Computed values

When the reaction [C4H10O3P]* + Mo(PhEt)2 → [C4H10O3P]Mo(PhEt)* + PhEt (Mo(PhEt)2 = bis(ethylbenzene)molybdenum) at a full inhibitor layer of butylphosphonic acid (bound by BuPO3H2 + OH* → PC4H10O3* + H2O; 3.4 per nm²), less one molecule per cell, on amorphous SiO2 with 4.1 OH per nm² (1.45 nm² cell, gas at 10 Pa) is calculated with transition-state theory on HSE06-D3(BJ)//r2SCAN+rVV10 (remark: not checked against measurements; no saddle was found; one patch of a glass that a learned potential made; the products lie above the transition state; the slab has a lower form; with estimated vibrations), the log10 of the net rate per site in s⁻¹, ignoring competing reactions (150 °C) is -28.2, the log10 of the net rate per site in s⁻¹, ignoring competing reactions (250 °C) is -22.5 and the log10 of the net rate per site in s⁻¹, ignoring competing reactions (350 °C) is -18.7.